{"compound": "TiCu2", "space_group": "P6/mmm", "system": "(10-10) surface, 14.5 Å film", "method": "HSE06", "remark": "doubtful: it includes the strain energy of another functional's geometry", "surface energy [J/m²]": 2.01}
{"compound": "Y2PTe", "space_group": "No. 194", "system": "Ta replacing Y (TaY), 1/16 substitution", "method": "HSE06", "DOS within ~0.4 eV of E_F [states/eV per atom]": 0.309}
{"compound": "MgHg4Se5", "space_group": "No. 119", "method": "AM05", "remark": "doubtful: it includes the strain energy of another functional's geometry", "E_f [eV atom⁻¹]": -0.48}
{"compound": "Pb2O3", "space_group": "No. 62", "system": "(001) surface, 11.7 Å thin film", "method": "r²SCAN", "remark": "doubtful: the cells may differ in a second way, such as a distortion that only some of them made, so their differences needn't come from the stated change", "surface energy [J/m²]": 0.65}